At the AMSET without the carriers' screening of phonons (r2SCAN's bands fitted to HSE06's, with spin-orbit coupling) level, Co2Si-type Sr2Ge shows an electron mobility at n = 10¹⁹ cm⁻³ and 600 K (AMSET) of 46 cm²/(V s).
At the r2SCAN meta-GGA level, 3R-LaCuO2 shows a calculated minimum direct energy gap of 2.75 eV.